First-principles data

When SnSi2 (I-4m2, no. 119) is calculated with DFT-LDA, the lowest optical phonon frequency at Γ (imaginary shown as negative) is 67.94 1/cm.

We ran PET-OMAD-S+D3(BJ) (machine-learned potential) on TiPtS4 (P2/m, no. 10) and found that its bulk modulus is 56 GPa.

When Hf3Ta3Al6C10 (P3m1, no. 156) (at p = 10 GPa) is calculated with DFT (PBEsol), the density of states within about 0.4 eV of the Fermi energy is 0.187 states/eV per atom.

When AuAg9In2 (Cmmm, no. 65) (+1.6% [100] uniaxial strain, lateral dimensions fixed) is calculated with DFT (PBE), the density of states within about 0.4 eV of the Fermi energy is 0.295 states/eV per atom.

When MgLa2Ni2 (P4/mbm, no. 127) (under biaxial strain of +2% in the (001) plane) is calculated with DFT (PBEsol), the mean in-plane stress σ_∥ (positive = tensile) is 1.312 GPa.

We ran DFT (PBEsol) on matlockite-type CaFI and found that its cell volume per atom is 24 Å³/atom.

We ran DFT (PBEsol) on HfWSn2O8 (Pmmm, no. 47) and found that its crystal density is 8.195 g/cm^3, its mean distance to the closest neighbouring atom is 2.030 angstrom, its a is 3.154 angstrom, its b is 6.790 angstrom, its c is 6.887 angstrom and its Sn-site bond length averaged over the 6 nearest neighbours is 2.108 angstrom.

We ran HSE06 hybrid DFT on Sr2PbTi3O9 (P4/mmm, no. 123) and found that its calculated direct gap E_g,dir is 3.357 eV.

We ran DFT (PBEsol) on ScTi4TaGa8 (C2/m, no. 12) (-3% strain applied along the [001] axis) and found that its density of states within about 0.4 eV of the Fermi energy is 0.667 states/eV per atom.

We ran DFT (PBE) on ErMn9Cd2 (P4/mbm, no. 127) and found that its formation energy per atom is 0.2 eV atom⁻¹.

When TiTaVN3 (Imm2, no. 44) is calculated with DFT-LDA, the density of states within about 0.2 eV of the Fermi energy is 0.573 states/eV per atom.

When Mo2S3Se (Pmm2, no. 25) (under biaxial strain of +3.6% in the (010) plane) is calculated with HSE06@PBE, the calculated direct gap E_g,dir is 1.403 eV.